{"compound": "adsorbate-free Ru(0001)", "system": "F atom (bonded to Ta; F-Ta 1.88 Å) of intact adsorbed TaF5, adsorbed at a surface density of 0.99 × 10¹⁴ per cm²", "method": "RPBE ΔSCF on r2SCAN+rVV10 geometries", "remark": "its lab check passed, but had no case like this; a charge-transfer final state, so the main line may lie higher", "core-level F 1s binding energy (from the Fermi level, calibrated to one measured line) [eV]": 684.04}
{"compound": "pristine α-Al2O3(0001)", "system": "F atom (bonded to Si, and to Al of the surface; F-Si 1.74 Å, F-surface Al 1.84 Å) of intact adsorbed SiF4, adsorbed at a surface density of 0.73 × 10¹⁴ per cm²", "method": "r2SCAN ΔSCF on r2SCAN+rVV10 geometries", "remark": "its lab check passed, but had no case like this; partly dissociated, with a bond stretched by over 18%; a bond of the surface opens", "core-level F 1s binding energy (from the vacuum level of the adsorbate-free surface, calibrated to one measured line) [eV]": 692.75}
{"compound": "fluorinated anatase TiO2(001), with 4.7 terminal F per nm²", "system": "surface F atom (bonded to Ti; level with the surface's top heavy atom; one of 6 alike)", "method": "HSE06 ΔSCF on r2SCAN+rVV10 geometries", "remark": "its lab check passed, but had no case like this; the real surface's full reconstruction is left out", "core-level F 1s binding energy (from the vacuum level, calibrated to one measured line) [eV]": 690.65}
{"compound": "bare, unpassivated (110) NiAl", "system": "F atom (bonded to C; one of 6 alike) of intact adsorbed hexafluoroacetylacetone (enol), adsorbed at a surface density of 1.08 × 10¹⁴ per cm²", "method": "r2SCAN ΔSCF on r2SCAN+rVV10 geometries", "remark": "its lab check passed, but had no case like this", "core-level F 1s binding energy (from the Fermi level, calibrated to one measured line) [eV]": 687.53}
{"compound": "bilayer model 2 of a-SiO2 on top of a-InGaZnO4", "system": "added F atom (bonded to 1 Ga at 1.92 Å and 1 In at 2.24 Å with an angle of 125°; 1.6 Å into the amorphous InGaZnO4 from the interface) at an O vacancy with added 2 F (charge 0; 2.9 Å into the amorphous InGaZnO4 from the interface) in a stack", "method": "HSE06 ΔSCF", "remark": "atoms' shifts narrowly missed their lab check; one small model of the interface; includes a wider rearrangement of the stack", "core-level F 1s binding energy (from the valence band maximum of amorphous InGaZnO4, calibrated to one measured line) [eV]": 682.72}
{"compound": "bare NiSi(010), in the setting Pnma, whose b is the shortest axis", "system": "F atom (bonded to Si of the surface; one of 3 alike) of reacted NF3 (split into N (on Ni and Si) and 3 × F (on Si)), coverage 0.89 per nm²", "method": "RPBE ΔSCF on r2SCAN+rVV10 geometries", "remark": "its lab check passed, but had no case like this; the thin slab distorts; the surface is metastable, as it has a lower form; other products may be lower", "core-level F 1s binding energy (from the Fermi level, calibrated to one measured line) [eV]": 684.95}
{"compound": "adsorbate-free Mo(110)", "system": "F atom (in F5W; bonded to W) of the adsorbed product of the step WF6 → WF5* + F*, adsorbed at a surface density of 0.89 × 10¹⁴ per cm²", "method": "RPBE ΔSCF on r2SCAN+rVV10 geometries", "remark": "its lab check passed, but had no case like this; the product may have lower forms; a charge-transfer final state, so the main line may lie higher", "core-level F 1s binding energy (from the Fermi level, calibrated to one measured line) [eV]": 683.24}
{"compound": "α-cristobalite SiO2(101) slab terminated by 2.4 Me3SiO and 2.4 OH groups per nm² of surface", "system": "F atom (bonded to Si of the surface) of reacted F2 (split into F (on Si) and CH3F (with CH3 from the slab, with no bond to the surface)), adsorbed at a surface density of 0.61 × 10¹⁴ per cm²", "method": "r2SCAN ΔSCF on r2SCAN+rVV10 geometries", "remark": "its lab check passed, but had no case like this; one of several forms of this termination; other products may be lower", "core-level F 1s binding energy (from the vacuum level of the adsorbate-free surface, calibrated to one measured line) [eV]": 691.26}
{"compound": "p(2×2)-O/Ir(111) (0.25 ML, fcc hollow)", "system": "F atom (bonded to C; one of 3 alike) of intact adsorbed CF3COOH, adsorbed at a surface density of 0.98 × 10¹⁴ per cm²", "method": "RPBE ΔSCF on r2SCAN+rVV10 geometries", "remark": "its lab check passed, but had no case like this; at best metastable, as a reacted form is lower; a bond of the surface opens", "core-level F 1s binding energy (from the Fermi level, calibrated to one measured line) [eV]": 687.07}
{"compound": "clean (-111)-oriented monoclinic ZrO2 surface", "system": "F atom (in F5W; bonded to W; 1.3 Å above the adsorbate-free surface's top heavy atom) of reacted WF6 (split into F5W (on O and Zr) and F (on Zr)), adsorbed at a surface density of 0.75 × 10¹⁴ per cm²", "method": "HSE06 ΔSCF on r2SCAN+rVV10 geometries", "remark": "its lab check passed, but had no case like this; other products may be lower", "core-level F 1s binding energy (from the vacuum level of the adsorbate-free surface, calibrated to one measured line) [eV]": 690.56}
{"compound": "bare RuAl(110)", "system": "F atom (bonded to Al and Ru of the surface) of reacted CF (split into C (on Al and Ru) and F (on Al and Ru)), coverage 1.00 per nm²", "method": "r2SCAN ΔSCF on r2SCAN+rVV10 geometries", "remark": "its lab check passed, but had no case like this; other products may be lower", "core-level F 1s binding energy (from the Fermi level, calibrated to one measured line) [eV]": 684.21}
{"compound": "bare, unpassivated (100) TiN", "system": "F atom (bonded to Mo; 2.7 Å above the adsorbate-free surface's top heavy atom) of intact adsorbed MoF6, adsorbed at a surface density of 0.86 × 10¹⁴ per cm²", "method": "PBEsol ΔSCF on r2SCAN+rVV10 geometries", "remark": "its lab check passed, but had no case like this", "core-level F 1s binding energy (from the Fermi level, calibrated to one measured line) [eV]": 683.46}
{"compound": "dimerized Si(100) (2×1) with a monolayer of Cl, one on each dimer atom", "system": "F atom (bonded to Si of the surface; one of 3 alike) of reacted ClF3 (split into Cl (on Si) and 3 × F (on Si)), adsorbed at a surface density of 0.85 × 10¹⁴ per cm²", "method": "HSE06 ΔSCF on r2SCAN+rVV10 geometries", "remark": "other products may be lower", "core-level F 1s binding energy (from the vacuum level of the adsorbate-free surface, calibrated to one measured line) [eV]": 691.72}
{"compound": "gaseous sulfur hexafluoride (SF6)", "system": "F atom (bonded to S; one of 6 alike), isolated, in vacuum", "method": "r2SCAN ΔSCF on r2SCAN+rVV10 geometries", "core-level F 1s binding energy (from the vacuum level, calibrated to one measured line) [eV]": 694.88, "core-level F 1s binding-energy shift (relative to F bonded to H in gaseous HF) [eV]": 0.57, "initial-state part of the F 1s shift (relative to F bonded to H in gaseous HF) [eV]": 2.03, "final-state (screening) part of the F 1s shift (relative to F bonded to H in gaseous HF) [eV]": -1.46}
{"compound": "amorphous HfO2 with 6.7 OH groups/nm²", "system": "F atom (bonded to Cl, and to Hf of the surface) of intact adsorbed ClF3, adsorbed at a surface density of 0.84 × 10¹⁴ per cm²", "method": "r2SCAN ΔSCF on r2SCAN+rVV10 geometries", "remark": "its lab check passed, but had no case like this; one small patch, and a learned potential made the glass; at best metastable, as a reacted form is lower; less sure, as electrons probably drifted into a level that the hole pulls down", "core-level F 1s binding energy (from the vacuum level of the adsorbate-free surface, calibrated to one measured line) [eV]": 689.05}
{"compound": "hydrogen-passivated Si0.5Ge0.5(100)-2×1 surface (one H on each dimer atom)", "system": "F atom (bonded to Si of the surface; one of 2 alike) of reacted SF6 (split into F4S (with no bond to the surface) and 2 × F (on Si)), adsorbed at a surface density of 0.82 × 10¹⁴ per cm²", "method": "r2SCAN ΔSCF on r2SCAN+rVV10 geometries", "remark": "its lab check passed, but had no case like this; one random arrangement of the alloy; other products may be lower", "core-level F 1s binding energy (from the vacuum level of the adsorbate-free surface, calibrated to one measured line) [eV]": 690.60}